HSE06 on r2SCAN geometries predicts that an O atom (bonded to 2 In, 1 Ga and 1 Zn; 3.65 Å from the defect) at interstitial H (charge -1; as a hydroxyl; nearest metals Zn at 2.4 Å, Ga at 2.5 Å, Ga at 2.5 Å, In at 2.7 Å and Zn at 3.2 Å) in amorphous InGaZnO4 (a-InGaZnO4) (remark: such values missed their lab check; a learned potential made the glass; metals trap two of the electrons, and in HSE06 such forms are almost never as stable as charge +1; includes a lasting rearrangement of the glass) has a ¹⁷O quadrupole coupling constant (C_Q) of 1.99 MHz.